- ordered Cd0.75Hg0.25SnSe [P3m1]: MACE-MPA-0 (machine-learned potential) highest zone-centre vibration of the computed cell 140.7 cm⁻¹
- AlLuO3 [P21/m]: r²SCAN static dielectric constant 8.8 [observed: AlLuO3 (hexagonal): static permittivity 10 (film, accumulation capacitance)]
- Mo4Se7S [Cm]: r2SCAN+rVV10 density 6.402 g/cm³, mean distance to the nearest neighbour 2.505 Å, lattice constant a 26.39 Å, lattice constant b 3.271 Å, lattice constant c 5.920 Å, β of the conventional cell 100.4 °
- RbK2ReO4 [I-4], +0.8% biaxial strain in the (001) plane: r²SCAN calculated band gap 2.49 eV
- ZnTi2La [P4/mmm]: GGA-PBEsol (remark: without LO-TO splitting) highest zone-center phonon frequency 220 cm⁻¹
- Ga5N3Sb2 [R3m]: GGA-PBEsol volume 16.4 Å³ per atom
- Sr2RhZn [R3m]: MACE-MPA-0 (machine-learned potential) formation energy -0.37 eV per atom
- ordered Mg0.5Cd1.5SnO4 [R-3m]: TASK mean electron effective mass 0.26 electron masses
- In3Al2GaP5Bi [Cm]: HSEsol calculated band gap 0.74 eV
- B2NAs [R3m], on the lattice of B2NP: MS0 calculated band gap 0.00 eV
- MnBaO2 [Cmcm]: GGA-PBEsol lowest optical phonon at the zone centre (negative if imaginary) 67.92 cm⁻¹
- NiLaSiN [P4/nmm]: MS-PBEl (remark: doubtful: it includes the strain energy of another functional's geometry) formation energy -1.04 eV per atom
- In4AlP4Bi [Imm2]: HSE12s volume 26.5 Å³ per atom
- MgCd4TeS4 [Imm2]: PET-OMat-S (machine-learned potential) shear modulus (Hill average) 16.55 GPa, Young's modulus (Hill average) 44.61 GPa, highest zone-centre vibration of the computed cell 337.1 cm⁻¹, energy of mixing from MgCd4Te5 and MgCd4S5 in the Imm2 structure 35.72 meV/atom, Poisson's ratio (Hill average) 0.347, longitudinal speed of sound in a polycrystal 4.003 km/s
- SbNS2F6 [C2/m], at 2 GPa: HSE06+D3(BJ) (remark: without LO-TO splitting) highest zone-center phonon frequency 1585 cm⁻¹
- Ag5Pt [P-62m]: HSE calculated band gap 0.00 eV
- ordered InP0.8Sb0.2 [R3m]: r2SCAN+rVV10 volume 27.2 Å³ per atom
- AlLiSe2 [I-42d]: r²SCAN (remark: without LO-TO splitting) highest zone-center phonon frequency 383 cm⁻¹
- NbZrPb2O6 [R3m]: rSCAN volume 14.2 Å³ per atom
- GaCuZr [P-6m2]: GGA-PBEsol resistivity from phonons at 300 K (in the basal plane) 25.49 μΩ cm, resistivity from phonons at 300 K (along c) 57.62 μΩ cm, electron-phonon coupling constant λ 0.206, electrons' mean free path at 300 K 11.71 nm
- PtAu3 [C2/m]: HSE calculated band gap 0.00 eV
- Ni4Co [Immm]: DFT-LDA density of states within about 0.2 eV of the Fermi level 1.372 states/eV per atom, spin polarisation near the Fermi level -74.99 %, largest spin moment on one atom 1.657 μB
- BaSr5O6 [P-62m]: r2SCAN+D3(BJ) formation energy -2.92 eV per atom
- Li3Zn [Pm-3m], in the ZnAg3 lattice: r²SCAN lowest optical phonon at the zone centre (negative if imaginary) 183.1 cm⁻¹